DFT results

clean W(110), W atom (in F4W; bonded to 4 F, and to W of the surface) of the adsorbed product of the step WF5* → WF4* + F* (earlier: WF6 dissociates at its bond to F), coverage 0.88 per nm² by r2SCAN ΔSCF on r2SCAN+rVV10 geometries (remark: not checked against measurements; the product may have lower forms; less sure for a transition metal in a compound) => E$_B$(W 4f7/2) + Φ(adsorbate-free surface) − E$_B$(W 4f7/2 of W bonded to 6 F in gas-phase WF$_6$) -8.04 eV, tungsten 4f7/2 chemical shift (initial-state part, relative to tungsten bonded to 6 F in WF$_6$ vapour, after adding the work function of the surface without adsorbates) -3.54 eV, final-state (FS) term of the W 4f7/2 CLS (ref. W bound to 6 F in WF$_6$ gas, adsorbate-free surface WF added) -4.50 eV
AlN(10-10), with one OH on each top Al and one H on each top N, W atom (bonded to 6 F, and to O of the surface) of intact adsorbed WF6, coverage 1.08 per nm² by r2SCAN ΔSCF on r2SCAN+rVV10 geometries (remark: not checked against measurements; the surface is metastable, as it has a lower form; partly dissociated, with a bond stretched by over 18%; at best metastable, as a reacted form is lower; a bond of the surface opens; less sure, as electrons probably drifted into a level that the hole pulls down; less sure for a transition metal in a compound) => W 4f7/2 BE shift from W with 6 bonded F neighbors in WF$_6$ vapor -3.55 eV, final-state contribution to the W 4f7/2 core-level shift relative to W bonded to 6 F in gas-phase WF$_6$ -1.86 eV